DFT results

We ran RPBE on Ni substituting for Al at the Σ5 (310)[001] symmetric tilt grain boundary in θ-CuAl2 (1.1 at/nm² of solute) (remark: not checked against measurements; may include another fault beside the boundary) and found that its segregation energy from the same sort of site in bulk CuAl2 (negative if bound) at the most stable site is -0.91 eV.